[Ni(H2O)6]³⁺(aq), octahedral structure, 2S + 1 = 2
functional: ωB97M-V/SMD//B3LYP-D4 with no outer waters
IAO partial charge of Ni: 1.63 e
mean q_IAO per H₂O ligand: 0.23 e
IAO partial charge of the most positively charged hydrogen atom: 0.469 e
net spin population (α − β) on Ni: 0.87

[Ni(C2F3O2)(H2O)5]+ (solvent: water), octahedral, triplet, ligand bound by 1 carboxyl O; ligand, in any protonation state: trifluoroacetate
functional: ωB97M-V/SMD//B3LYP-D4 with no outer waters
IAO partial charge of Ni: 1.40 e
intrinsic atomic orbital charge on the trifluoroacetate ligand: -0.80 e
mean q_IAO per H₂O ligand: 0.08 e
IAO partial charge of the most positively charged hydrogen atom: 0.435 e
net spin population (α − β) on Ni: 1.78

[Ni(C4H5NO4)(H2O)3](aq), octahedral, triplet, ligand bound by 1 amine N and 2 carboxyl O; ligand, in any protonation state: L-aspartate
functional: ωB97M-V/SMD//B3LYP-D4 with no outer waters
IAO partial charge of Ni: 1.36 e
intrinsic atomic orbital charge on the L-aspartate ligand: -1.61 e
mean q_IAO per H₂O ligand: 0.08 e
IAO partial charge of the most positively charged hydrogen atom: 0.431 e
net spin population (α − β) on Ni: 1.75

aqueous [Ni(C4H4O6)(H2O)5], octahedral, triplet, ligand bound by 1 carboxyl O, protonated at alcohol O ×2; ligand, in any protonation state: L-tartrate
functional: ωB97M-V/SMD//B3LYP-D4 with no outer waters
IAO partial charge of Ni: 1.39 e
intrinsic atomic orbital charge on the L-tartrate ligand: -1.62 e
mean q_IAO per H₂O ligand: 0.04 e
IAO partial charge of the most positively charged hydrogen atom: 0.433 e
net spin population (α − β) on Ni: 1.78

[Ni(H3SiO4)(OH)(H2O)4](aq), octahedral, triplet, ligand bound by 1 O, protonated at O ×3; ligand, in any protonation state: silicate
functional: ωB97M-V/SMD//B3LYP-D4 with no outer waters
IAO partial charge of Ni: 1.38 e
intrinsic atomic orbital (IAO) charge of the H3SiO4 ligand: -0.95 e
net IAO charge on coordinated hydroxide: -0.69 e
mean q_IAO per H₂O ligand: 0.06 e
IAO partial charge of the most positively charged hydrogen atom: 0.429 e
net spin population (α − β) on Ni: 1.77